LaAlP2O8 (P-3) was studied in DFT-r2SCAN, where its average Bader volume per La atom equals 18.0 Å3, its average Bader volume per Al atom equals 3.1 Å3, its average Bader volume per P atom equals 2.7 Å3 and its average Bader volume per O atom equals 14.1 Å3. Ag2La7Te2 (Imm2) was studied in DFT-r2SCAN, where its average Bader volume per La atom equals 30.8 Å3, its average Bader volume per Ag atom equals 36.3 Å3 and its average Bader volume per Te atom equals 41.4 Å3. BaPt(PO4)2 (C2/m) was studied in DFT-r2SCAN, where its average Bader volume per Ba atom equals 24.9 Å3, its average Bader volume per Pt atom equals 12.0 Å3, its average Bader volume per P atom equals 2.9 Å3 and its average Bader volume per O atom equals 14.7 Å3. Within DFT-r2SCAN, MgIn2 (Immm) is found to have an average Bader volume per Mg atom of 8.8 Å3 and an average Bader volume per In atom of 31.5 Å3. Bi3MnSe6 (P21/m) was studied in r2SCAN+rVV10, where its average Bader volume per Bi atom equals 24.7 Å3, its average Bader volume per Mn atom equals 11.8 Å3 and its average Bader volume per Se atom equals 31.2 Å3. Pt3RuLa6 (P21/c) was studied in DFT-r2SCAN, where its average Bader volume per La atom equals 26.2 Å3, its average Bader volume per Ru atom equals 31.2 Å3 and its average Bader volume per Pt atom equals 36.3 Å3. In2Pd6B (P4/mmm) was studied in DFT-r2SCAN, where its average Bader volume per Pd atom equals 16.7 Å3, its average Bader volume per In atom equals 15.8 Å3 and its average Bader volume per B atom equals 6.0 Å3. Within DFT-r2SCAN, Ta2VB6 (P6/mmm) is found to have an average Bader volume per Ta atom of 11.2 Å3, an average Bader volume per V atom of 8.6 Å3 and an average Bader volume per B atom of 8.0 Å3. wurtzite aluminum nitride was studied in DFT-r2SCAN, where its average Bader volume per Al atom equals 3.8 Å3 and its average Bader volume per N atom equals 17.0 Å3. Within DFT-r2SCAN, K3NaAg2H6 (P-3m1) is found to have an average Bader volume per K atom of 23.5 Å3, an average Bader volume per Na atom of 10.4 Å3, an average Bader volume per Ag atom of 33.5 Å3 and an average Bader volume per H atom of 13.7 Å3. Within r2SCAN+rVV10, C15H8F3NO2 (Cc) is found to have an average Bader volume per C atom of 9.7 Å3, an average Bader volume per H atom of 6.3 Å3, an average Bader volume per O atom of 16.7 Å3, an average Bader volume per N atom of 10.1 Å3 and an average Bader volume per F atom of 15.7 Å3. TiTl2Br5Cl (I4mm) was studied in r2SCAN+rVV10, where its average Bader volume per Tl atom equals 30.7 Å3, its average Bader volume per Ti atom equals 8.8 Å3, its average Bader volume per Br atom equals 32.4 Å3 and its average Bader volume per Cl atom equals 28.7 Å3.